DFT results

Na4Al2Sc2Te3Se5 [Cm] / vdW-DF2 (remark: doubtful: it includes the strain energy of another functional's geometry) / ΔH_mix relative to Na2AlScTe4 (P2/m) and Na2AlScSe4 (P2/m) 21.92 meV atom⁻¹